Computed values

1. HfLi2 (P6/mmm): r2SCAN E_f 0.4 eV atom⁻¹
2. FrKI₂ (R-3m): DD-r2SCANH calculated bandgap energy 6.1 eV